Simulation summary

tetragonal SnSrRb$_{2}$Te$_{4}$ (I$\bar{4}$2m, #121), (001) surface, thickness t = 19.9 Å / SCAN+rVV10 / calculated bandgap energy 1.29 eV
IrCrTi2 (P4/mmm, no. 123) / optPBE-vdW / calculated bandgap energy 0.00 eV
tetragonal SnTiZr (P4/nmm, #129), (101) surface, thickness t = 10.6 Å / hybrid DFT (HSE06) / calculated bandgap energy 0.00 eV
K$_{2}$N$_{2}$Cl, (010) slab, roughly 8 angstroms thick, using the ordered phase's crystallographic axes, outermost potassium atoms replaced by cesium / optB86b-vdW / calculated bandgap energy 0.00 eV